Crystal & Symmetry & Functional & V/N [Å^3/atom] \\
\hline
CaMgSr & P-1, triclinic & DFT-PBEsol & 38.4 \\